DFT results

At the OFR2 level, a freestanding sheet of trigonal In3SeF7 in P3m1, no. 156 (N = 2 layers) shows a computed minimum direct energy gap of 2.819 eV.

At the r2SCAN level, a neutral scandium vacancy in tetragonal ScHfZn2 in P4/mmm, no. 123 (supercell of 32 atoms) shows an average outward displacement of the defect's nearest neighbors of -0.066 angstrom and a largest displacement magnitude among host-lattice atoms of 0.071 angstrom.

At the r2SCAN+rVV10 level, a neutral Li-on-Cd antisite (site 3 of 3) in RbLiCd3O4 in Cm (27-atom cell, from the pure elements) shows a defect formation enthalpy ΔHf of 0.25 eV.

At the PBEsol level, a tungsten-on-niobium substitution in trigonal Ti3Ta4NbC4 in P3m1, no. 156 (1/4 substitution) shows a D(E) averaged from about 0.4 eV below to about 0.4 eV above EF of 0.643 states/eV per atom.

According to PBEsol, a (010) film of Zr2O (about 8 Å thick, with Ti for the outermost Zr) has a magnetic moment per atom of 0.39 μ_B/atom.

At the HSE06 level, tetragonal FrLiPo in P4/nmm, no. 129 shows a computed band gap Eg of 1.83 eV.

According to PBEsol, monoclinic PtAg5 in C2/m, no. 12 has a ΔHf of 0.00 eV/atom.

According to PBEsol, a neutral lithium antisite on the aluminum site in tetragonal LiZn2AlO4 in I-42m, no. 121 (supercell of 40 atoms) has a total spin magnetic moment of the cell of 1.994 μ_B and a highest spin moment of any atom of 0.239 μ_B.

According to r2SCAN, Ag substituting for Cu in Ti3Cu2Al in P4/mmm (1 in 8) has a D(E) averaged from about 0.4 eV below to about 0.4 eV above EF of 1.008 states/eV per atom.

At the PBEsol level, a (100) thin film of Ba3Al2Sn2 (ca. 11 Å thick) shows a D(E) averaged from about 0.2 eV below to about 0.2 eV above EF of 1.014 states/eV per atom.

According to r2SCAN+SOC, rhombohedral ordered Cd0.2Zn0.8S0.4Se0.6 in R3m, no. 160 has a hole effective mass (harmonic mean over directions) of 0.308 m₀.

According to Stillinger-Weber (force field), orthorhombic ordered Cd0.2Zn0.8S0.6Te0.4 in Imm2, no. 44 has an average volume per atom of 24.2 Å3/atom.

According to PBEsol, a ruthenium-on-iridium substitution in L12 VIr3 (1/24 substitution) has a D(E) averaged from about 0.4 eV below to about 0.4 eV above EF of 0.658 states/eV per atom.

At the PBEsol level, orthorhombic Y2Cu2Ga in Immm, no. 71 shows a ΔHf of -0.41 eV/atom.

At the r2SCAN level, a neutral oxygen vacancy in calcite-type titanium borate (supercell of 40 atoms) shows an average outward displacement of the defect's nearest neighbors of -0.138 angstrom and a largest displacement magnitude among host-lattice atoms of 0.138 angstrom.

At the r2SCAN level, a neutral silver antisite on the gold site in tetragonal AuAg2Sn in P4/mmm, no. 123 (supercell of 32 atoms) shows an average outward displacement of the defect's nearest neighbors of -0.004 angstrom and a largest displacement magnitude among host-lattice atoms of 0.040 angstrom.

According to HSE06, a scandium-on-yttrium substitution in cubic Ba2YPdO6 in Fm-3m, no. 225 (1/4 substitution) (remark: doubtful: the cells may be in different spin or electronic states, so their differences needn't come from the stated change) has a D(E) averaged from about 0.4 eV below to about 0.4 eV above EF of 0.596 states/eV per atom.

At the PET-MAD-S 1.6 (machine-learned potential) level, Ca4PdAu3Al4Ge4 in R3m shows a ΔHf of -0.57 eV/atom.

According to LDA, the (0 0 1) surface of monoclinic Mg4Co in C2/c, no. 15 (11.7-Å-thick slab) has a D(E) averaged from about 0.2 eV below to about 0.2 eV above EF of 0.608 states/eV per atom, a near-EF spin polarization of -21.48 % and a highest spin moment of any atom of 0.821 μ_B.

According to MS-B86bl, a cadmium-on-gold substitution (11-fold site) in hexagonal Au4Ag7 in P-6m2, no. 187 (1/16 substitution) (remark: doubtful: it includes the strain energy of another functional's geometry) has a substitution energy E_sub of -0.06 eV.

According to r2SCAN, monoclinic GaAlBSb3 in Cm, no. 8 has a ΔHf of 0.06 eV/atom.

According to BEEF-vdW, a neutral palladium antisite on the lanthanum site in tetragonal LaPdMnGe2 in I-4m2, no. 119 (supercell of 25 atoms) has a D(E) averaged from about 0.4 eV below to about 0.4 eV above EF of 0.564 states/eV per atom, a near-EF spin polarization of 3.20 %, a total spin magnetic moment of the cell of 18.15 μ_B and a highest spin moment of any atom of 3.553 μ_B.

According to r2SCAN-L, a niobium-on-tantalum substitution (site 3 of 4) in monoclinic Ta4MoSe10 in Cm, no. 8 (1/12 substitution) has a D(E) averaged from about 0.4 eV below to about 0.4 eV above EF of 0.549 states/eV per atom.

According to HSE06, the (11-20) surface of trigonal Eu2O2S in P-3m1, no. 164 (7.7-Å-thick slab) has an IP of 4.84 eV.